α-cristobalite SiO2(101) slab with single (Q3) silanols at a coverage of 4.9 nm⁻², O atom (in C6H17HfN2O; bonded to H and Hf; accepting an H bond from O) of the adsorbed product of the step O-Hf(NEtMe)3* + H2O → O-Hf(NEtMe)2(OH)* + HNEtMe (earlier: Hf(NEtMe)4 binds at O-H and loses NEtMe as HNEtMe), coverage 0.61 per nm² by PBEsol ΔSCF on r²SCAN+rVV10 geometries (remark: not checked against measurements; the product may have lower forms) => O 1s binding energy shift relative to O bonded to 2 H in gas-phase H2O -2.77 eV
amorphous InGaZnO4 (a-InGaZnO4), O atom (of those within 4 Å) whose 1s level changes most at an O vacancy holding one H (charge +1) by HSE06 ΔSCF on r²SCAN geometries (remark: not checked against measurements; a learned potential made the glass; without the cell's charged background, about 0.2 eV higher per unit of positive charge; some sites aren't minima in HSE06; some sites include a lasting rearrangement of the glass) => O 1s core-level binding energy shift relative to the O average in the defect-free film, averaged over the 3 sites bonded to 2 In and 2 Zn -0.05 eV, O 1s core-level binding energy shift relative to the O average in the defect-free film, averaged over the 4 sites bonded to 3 In and 1 Zn -0.04 eV, O 1s core-level binding energy shift relative to the O average in the defect-free film, averaged over the 5 sites bonded to 1 In and 2 Ga 0.49 eV, ΔEB(O 1s) relative to the O average in the defect-free film (mean of the 3 sites coordinated to 1 In, 2 Ga and 1 Zn) 0.81 eV, ΔEB(O 1s) relative to the O average in the defect-free film (mean of the 4 sites coordinated to 1 In, 1 Ga and 1 Zn) 0.07 eV, ΔEB(O 1s) relative to the O average in the defect-free film (mean of the 4 sites coordinated to 1 In, 1 Ga and 2 Zn) 0.50 eV